## LaAgOSe in P4/nmm
hybrid DFT (HSE06) results
calculated band gap: 2.22 eV

## MgBe₂As₂ in P3̄m1
DD-r²SCANH with spin-orbit coupling results
calculated band gap: 1.17 eV

## ErGaF₆ in Fm3̄m
hybrid DFT (HSE06) results
remark: 4f levels left out
calculated band gap: 9.02 eV

## Zn₄O₃S in I4̄2m
hybrid DFT (HSE06) results
calculated band gap: 2.35 eV

## HgZn₂Se₃ in Cc
G0W0 with spin-orbit coupling results
calculated band gap: 1.45 eV

## Mg₃Ir₄Sn in Im3̄m
DFT (r2SCAN) results
calculated band gap: 0.00 eV

## Ba₇CaW₈N₂₄ in P1
hybrid DFT (HSE06) results
calculated band gap: 2.34 eV

## SrNb₂O₄ in Pbcm
hybrid DFT (HSE06) results
calculated band gap: 1.95 eV

## NaHgGe in P2₁/c
DFT (LDA) results
calculated band gap: 0.00 eV

## Ca₂V₃O₈ in C2/m
hybrid DFT (HSE06) results
calculated band gap: 2.42 eV

## T1-phase NaNbO₃
DFT (r2SCAN) results
calculated band gap: 2.24 eV
measured: NaNbO3 (Pbcm): band gap = 3.4 eV (approximate typical value)

## Zr₅Sn₃N in P6₃/mcm
DFT (r2SCAN) results
calculated band gap: 0.00 eV